Crystal, System, Functional, Remark, Result
bare Ta(110) substrate, "ordered monolayer of the phosphonic acid C18H39O3P (R-PO(OH)2 → RPO3H* + ½ H2, R = octadecyl), Γ = 3.72 molecules nm⁻², 2/cell", rev-vdW-DF2, not checked against measurements, "energy of reaction per attached molecule starting from the unfunctionalised substrate and the gas (negative if downhill) -4.58 eV; areal reaction energy ΔE/A (uncoated surface and gas as reference, ΔE < 0 favorable) -17.1 eV/nm²; work function of the surface without the monolayer 4.98 eV"
polar Pca2₁ phase of HfO2 with 18.8 cat.% Er and compensating vacancies on 4.69% of O sites, "zero stress, one Hf26Er6O61 special quasirandom structure (SQS)", r2SCAN+rVV10, the polar phase is strongly distorted, mean Z* of Er 3.92 e; mean Z* of Hf 5.12 e; mean Z* of O -2.57 e